Simulation summary

spinel tricobalt tetrasulfide by r2SCAN meta-GGA → formation energy -0.5 eV atom⁻¹; vs observed: formation enthalpy = -358.99 kJ/mol (298 K)
V2TaMoC4 (C2/m), neutral Mo-on-V antisite, 32-atom cell, from the pure elements by PET-OMAD-S (machine-learned potential) → E_form 1.2 eV
orthorhombic tungsten diphosphide, (010) surface, 16.7 Å film by DFT (PBEsol) → density of states within about 0.2 eV of the Fermi energy 0.324 states/eV per atom
Mg2CdIn2SiO8 (Cm) by DFT (PBE) (remark: doubtful) → reciprocal of the direction-averaged inverse hole effective mass 2.439 mₑ